Ca2PbZrO6 [P-1], (11-1) face | r²SCAN | surface energy σ: 1.01 J/m^2
BaSrPd4Si4 [P4/mmm], (103) face | r²SCAN | surface energy σ: 0.82 J/m^2